Simulation summary

r2SCAN+rVV10 shifted to the HSE06 gap run on TlMg2In2Cl7 [C2/m, no. 12] finished: onset of direct absorption at 1 per μm = 4.06 eV, computed onset above band gap = 0.06 eV, onset of direct absorption at 10 per μm = 4.37 eV, direct absorption at 589 nm = 0.00 per μm, efficiency of an ideal solar cell 0.5 μm thick by direct absorption = 0.0 %
r2SCAN shifted to the HSE06 gap run on BaZrWN4 [P21/m, no. 11] finished: onset of direct absorption at 1 per μm = 2.89 eV, computed onset above band gap = 0.05 eV, onset of direct absorption at 10 per μm = 3.76 eV, direct absorption at 589 nm = 0.00 per μm, efficiency of an ideal solar cell 0.5 μm thick by direct absorption = 4.8 %
r2SCAN+rVV10 shifted to the HSE06 gap run on Cs4IBr3 [Cmmm] finished: onset of direct absorption at 1 per μm = 5.23 eV, computed onset above band gap = 0.12 eV, onset of direct absorption at 10 per μm = 5.78 eV, direct absorption at 589 nm = 0.00 per μm, efficiency of an ideal solar cell 0.5 μm thick by direct absorption = 0.0 %
r2SCAN+rVV10 shifted to the HSE06 gap run on C3H9ClOPdS [P21/c, no. 14] finished: onset of direct absorption at 1 per μm = 4.19 eV, computed onset above band gap = 0.04 eV, onset of direct absorption at 10 per μm = 4.25 eV, direct absorption at 589 nm = 0.00 per μm, efficiency of an ideal solar cell 0.5 μm thick by direct absorption = 0.0 %
r2SCAN shifted to the HSE06 gap run on RbLiZnH4 [P21/m, no. 11] finished: onset of direct absorption at 1 per μm = 5.40 eV, computed onset above band gap = 0.14 eV, onset of direct absorption at 10 per μm = 5.72 eV, direct absorption at 589 nm = 0.00 per μm, efficiency of an ideal solar cell 0.5 μm thick by direct absorption = 0.0 %
r2SCAN shifted to the HSE06 gap run on Rb3YSb2O6 [P-3m1, no. 164] finished: onset of direct absorption at 1 per μm = 4.19 eV, computed onset above band gap = 0.33 eV, onset of direct absorption at 10 per μm = 4.45 eV, direct absorption at 589 nm = 0.00 per μm, efficiency of an ideal solar cell 0.5 μm thick by direct absorption = 0.0 %
r2SCAN+rVV10 shifted to the HSE06 gap run on C22H34Co2N2O20 [P-1, no. 2] finished: onset of direct absorption at 1 per μm = 3.93 eV, computed onset above band gap = 0.18 eV, onset of direct absorption at 10 per μm = 5.99 eV, direct absorption at 589 nm = 0.00 per μm, efficiency of an ideal solar cell 0.5 μm thick by direct absorption = 0.1 %
r2SCAN+rVV10 shifted to the HSE06 gap run on C8H4BrN2OTl [P21/c, no. 14] finished: onset of direct absorption at 1 per μm = 3.12 eV, computed onset above band gap = 0.10 eV, onset of direct absorption at 10 per μm = 3.32 eV, direct absorption at 589 nm = 0.00 per μm, efficiency of an ideal solar cell 0.5 μm thick by direct absorption = 3.1 %
r2SCAN+rVV10 shifted to the HSE06 gap run on Ra3P2S8 [P-3m1, no. 164] finished: onset of direct absorption at 1 per μm = 3.80 eV, computed onset above band gap = 0.68 eV, onset of direct absorption at 10 per μm = 4.54 eV, direct absorption at 589 nm = 0.00 per μm, efficiency of an ideal solar cell 0.5 μm thick by direct absorption = 0.4 %
r2SCAN+rVV10 shifted to the HSE06 gap run on K3MgCl5 [I4/mcm, no. 140] finished: onset of direct absorption at 1 per μm = 6.04 eV, computed onset above band gap = 0.24 eV, onset of direct absorption at 10 per μm = 7.50 eV, direct absorption at 589 nm = 0.00 per μm, efficiency of an ideal solar cell 0.5 μm thick by direct absorption = 0.0 %
r2SCAN+rVV10 shifted to the HSE06 gap run on KYSiSe4 [P21, no. 4] finished: onset of direct absorption at 1 per μm = 3.36 eV, computed onset above band gap = 0.25 eV, onset of direct absorption at 10 per μm = 3.85 eV, direct absorption at 589 nm = 0.00 per μm, efficiency of an ideal solar cell 0.5 μm thick by direct absorption = 1.8 %
r2SCAN shifted to the HSE06 gap run on strontium titanate (SrTiO3) [P21/m, no. 11] finished: onset of direct absorption at 1 per μm = 5.94 eV, computed onset above band gap = 0.15 eV, onset of direct absorption at 10 per μm = 5.99 eV, direct absorption at 589 nm = 0.00 per μm, efficiency of an ideal solar cell 0.5 μm thick by direct absorption = 0.0 %